DFT results

[HSE06 with spin–orbit coupling] Ge4S3Se [P-1], holes: Seebeck coefficient at 600 K and a carrier concentration of 1e+18 cm⁻³ = 640 μV K⁻¹, Seebeck coefficient at 600 K and a carrier concentration of 1e+19 cm⁻³ = 443 μV K⁻¹, Seebeck coefficient at 600 K and a carrier concentration of 1e+20 cm⁻³ = 256 μV K⁻¹, Seebeck coefficient at 600 K and a carrier concentration of 1e+21 cm⁻³ = 109 μV K⁻¹
[r2SCAN with spin–orbit coupling] S2Se2Te3Y4 [C2/m], holes: Seebeck coefficient at 600 K and a carrier concentration of 1e+18 cm⁻³ = 730 μV K⁻¹, Seebeck coefficient at 600 K and a carrier concentration of 1e+19 cm⁻³ = 531 μV K⁻¹, Seebeck coefficient at 600 K and a carrier concentration of 1e+20 cm⁻³ = 333 μV K⁻¹, Seebeck coefficient at 600 K and a carrier concentration of 1e+21 cm⁻³ = 135 μV K⁻¹
[HSE06 with spin–orbit coupling] Al2TiO5 [Cmc21], electrons: Seebeck coefficient at 600 K and a carrier concentration of 1e+18 cm⁻³ = -795 μV K⁻¹, Seebeck coefficient at 600 K and a carrier concentration of 1e+19 cm⁻³ = -597 μV K⁻¹, Seebeck coefficient at 600 K and a carrier concentration of 1e+20 cm⁻³ = -398 μV K⁻¹, Seebeck coefficient at 600 K and a carrier concentration of 1e+21 cm⁻³ = -200 μV K⁻¹
[HSE06 with spin–orbit coupling] Li2BaMg2Si2 (lithium barium magnesium silicide) [R-3m], holes: Seebeck coefficient at 600 K and a carrier concentration of 1e+18 cm⁻³ = -34 μV K⁻¹, Seebeck coefficient at 600 K and a carrier concentration of 1e+19 cm⁻³ = -18 μV K⁻¹, Seebeck coefficient at 600 K and a carrier concentration of 1e+20 cm⁻³ = 96 μV K⁻¹, Seebeck coefficient at 600 K and a carrier concentration of 1e+21 cm⁻³ = 50 μV K⁻¹